First-principles data

According to HISS, Si substituting for Hf near the a-HfO₂/a-InGa₃Zn₂O₈ interface (at a depth of 0.8 Å in amorphous HfO₂ from interface 2, 6-fold coordinated by O) (remark: one site in one model; shallow levels aren't counted) has a stable charge q between the valence and conduction band edges of a-InGa₃Zn₂O₈ of 0.00 e.